GaCoF6 (gallium cobalt fluoride) (R-3), at p = 10 GPa by GGA-PBEsol -> volume per atom 10 Å³ per atom
MgCu7S5Se3 (P3m1) by GGA-PBEsol -> volume per atom 19 Å³ per atom
Zr-Pt-Cu compound Zr4PtCu (I422) by BEEF-vdW -> volume per atom 20 Å³ per atom
Mg-Pd-Cu compound Mg4Pd3Cu (R-3m) by r²SCAN -> volume per atom 16 Å³ per atom